DFT results

compound	space group	system	functional	remark	result
Zn atom dissolved interstitially in amorphous MgSiO₃	-	averaged over the lowest-energy site in each cell	PBEsol on r2SCAN geometries	not checked against measurements; a learned potential made the glass	transition level above valence band (+2/0) 2.63 eV
fourth intermediate in the aqueous cleavage of the Si-Si bond of SiH(NH2)2-SiH3 (a cluster model of silicon-rich nitride) by HF	-	3 further explicit waters, etchant at 1 mol/L, associative path; at this point: with the bond broken and a new group on the center	ωB97M-V/SMD//B3LYP-D4	-	intrinsic atomic orbital charge on the central Si 1.66 e; intrinsic atomic orbital charge on the leaving Si -0.29 e
one adsorbed Ta atom on an Pd(100) substrate	-	-	transition-state theory on r2SCAN+rVV10 with PBEsol's prefactor	this method missed its lab check on barriers; the adatom is metastable, as it's lower once it enters or rearranges the surface; the slab's magnetism may be an artefact; the prefactor is assumed, and may be tenfold off	rate per path of exchange with a surface atom (25 °C) 4.2e+09 s⁻¹; rate per path of exchange with a surface atom (100 °C) 1.6e+10 s⁻¹; rate per path of exchange with a surface atom (250 °C) 7.2e+10 s⁻¹
indium gallium zinc oxide (InGaZnO₄)	P2/m	Mg-W pair (MgZn–WIn), Ga and Zn ordered in rows, charge +2, spin 1/2, on the In site with 6 O at a mean 2.19 Å, about C1 symmetry, nucleus: In with 6 O at 2.13 to 2.31 Å, 3.33 Å from the atom with the most spin	r2SCAN on HSE06 geometries	sensitive to the k-mesh; the isotropic part lacks core polarization	isotropic ¹¹⁵In hyperfine coupling a 76.4 MHz; axial ¹¹⁵In hyperfine coupling b (A∥ = a + 2b) 0.83 MHz
amorphous SiO2 with 4.1 F per nm²	-	etch step (*O)3SiF + Cl(g) → (*O)2SiClF + *O• (Cl• breaking the Si-O back bond, from the Si side), at a site where one Si atom starts bonded to F at 1.56, O at 1.61, O at 1.62, O at 1.63 Å, 1.45 nm² cell	HSE06-D3(BJ)//r2SCAN+rVV10	not checked against measurements; one patch of a glass that a learned potential made; one site of one small amorphous model; the surface is metastable, as it has a lower form; without the halogen atom's spin-orbit coupling	adsorption energy before reaction (negative if bound) -0.25 eV; reaction energy (from the separated reactants to the product) 1.20 eV; reaction energy (from the separated reactants to the product, at the best site found) 0.17 eV
Rh	Fm3̄m	free-standing 3.08 nm thick (111) film, 14 atomic planes, ordered array of 8 H adatoms per nm² on the upper surface	r2SCAN	magnetic here, unlike the bulk, perhaps spuriously	height of H above the film's highest atom 0.95 Å; shortest distance from adsorbed H to Rh 1.82 Å
monoclinic ZrO₂	P2₁/c	Ge-vacancy pair (GeZr–VO), charge -1, spin 1/2, on the O site with 3 Zr at a mean 2.09 Å, about C1 symmetry, nucleus: O with 3 Zr at 2.08 to 2.16 Å, 2.97 Å from the atom with the most spin	DD-PBE0 on HSE06 geometries	-	isotropic ¹⁷O hyperfine coupling a -8.27 MHz; axial ¹⁷O hyperfine coupling b (A∥ = a + 2b) -1.22 MHz; quadrupole coupling eQVzz/h of ¹⁷O 1.94 MHz; net spin on the atom (in its Voronoi cell) 0.017 electrons
Al-doped wurtzite CdS (P6₃mc) with 6.25% of the Cd sites replaced by Al (1.2×10²¹ cm⁻³)	-	regular array of uncharged dopant atoms, r2SCAN+rVV10-optimized cell of the undoped host, spin-orbit effects omitted	LAK on r2SCAN geometries	not checked against measurements	shift on doping of the lowest level into which the valence band edge splits -0.537 eV; spectral weight of the lowest level into which the valence band edge splits 9 %; shift on doping of the second-lowest level into which the valence band edge splits -0.057 eV; spectral weight of the second-lowest level into which the valence band edge splits 80 %
Cl-dosed clean Cu(111), 9.1 Cl atoms/nm²	-	one impact of a neutral 15 eV Ar atom, normal incidence aimed 0.84 Å from Cl and 0.17 Å from Cu, these being 1.6 Å above and 0.4 Å below the top respectively, slab at 0 K, at F_max on the projectile	r2SCAN molecular dynamics	one trajectory, not a mean	force on the projectile 16.2 eV/Å; distance from the projectile to the nearest Cl atom 1.86 Å; depth of the projectile (below the host's highest atom, negative above it) -2.86 Å
RuTi intermetallic	Pm3̄m	Mg incorporated on the Ru sublattice (MgRu)	r2SCAN	not checked against measurements	solution energy (against bulk Mg and bulk Ru) 2.36 eV
a-In-Zn-O (cation ratio In:Zn = 1:2)	-	O atom (bonded to 3 In and 1 Zn; 3.78 Å from the defect) at an O vacancy (charge +2; the missing O was bonded to 2 In and 2 Zn; nearest metals Zn at 2.2 Å, In at 2.5 Å, In at 2.6 Å, Zn at 2.7 Å and Zn at 3.1 Å)	HSE06 on r2SCAN geometries	such values missed their lab check; a learned potential made the glass	quadrupole coupling C_Q of ¹⁷O -1.60 MHz
a-InGaZnO (In:Ga:Zn = 3:1:1)	-	In atom (bonded to 5 O; 3.17 Å from the defect) at interstitial H (charge -1; as a hydroxyl; nearest metals Zn at 2.6 Å, In at 2.9 Å, In at 2.9 Å, Ga at 3.0 Å and In at 3.1 Å)	LAK on r2SCAN geometries	such values missed their lab check, which had only other elements; a learned potential made the glass; it may ionize in a larger cell; metals trap two of the electrons, and in HSE06 such forms are almost never as stable as charge +1	quadrupole coupling C_Q of ¹¹⁵In -238 MHz
zinc-blende CdTe	F4̄3m	interstitial H atom (Hᵢ)	HSE06	-	distance from the H atom to its nearest neighbour, Te (charge +1) 1.67 Å; distance from the H atom to its nearest neighbour, Cd (charge -1) 1.96 Å
bare Co(0001)	-	surface Co atom (bonded to 9 Co, and to S of the adsorbate; 0.1 Å above the adsorbate-free surface's top heavy atom; one of 2 alike) beside intact adsorbed BuSH, coverage 1.19 per nm²	RPBE ΔSCF on r2SCAN+rVV10 geometries	its lab check passed, but had no case like this; its calibration, in a metal, may not carry over; at best metastable, as a reacted form is lower; about the mean of a spin-split line	core-level Co 2p3/2 binding energy (from the Fermi level, calibrated to one measured line) 778.16 eV
amorphous In-Ga-Zn oxide (In:Ga:Zn = 5:1:3)	-	O atom (neighbours In at 2.12 Å (which has 6 O), In at 2.24 Å (6 O), In at 2.24 Å (6 O), Zn at 2.48 Å (5 O)), defect-free, quenched sample 6, 1 eV broadening, energy scale calibrated to ZnO's measured peak	LAK with a full core hole on r2SCAN geometries	such values missed their lab check; a learned potential made the glass	onset of the O K-edge absorption (where the cross-section reaches 0.25 Mb) 531.19 eV; centroid of the O K-edge absorption (over 528 to 548 eV) 537.89 eV; peak energy of the O K-edge absorption (1st of 4 peaks) 532.9 eV; peak energy of the O K-edge absorption (2nd of 4 peaks) 537.0 eV; peak energy of the O K-edge absorption (3rd of 4 peaks) 538.9 eV; peak energy of the O K-edge absorption (4th of 4 peaks) 544.0 eV
one O atom on free-standing single-layer 1H-MoS₂ with an opposite-face S divacancy of minimal separation	-	translocation transition state	r2SCAN+rVV10	bonds of the sheet break open	net spin moment 2 μB